Simulation summary

NH₂-terminated α-cristobalite SiO₂(101) at 4.9 NH₂ nm⁻², etch step (*O)3Si(OH) + H2O(g) → (*O)2Si(OH)2 + *OH (H2O breaking the Si-O back bond), A_cell = 1.63 nm² by HSE06-D3(BJ)//r2SCAN+rVV10 with a CCSD(T) cluster correction (remark: not checked against measurements; the surface is metastable, as it has a lower form) → adsorption energy E_ads before reaction (negative = exothermic) -0.51 eV, E(product) − E(separated reactants) 0.05 eV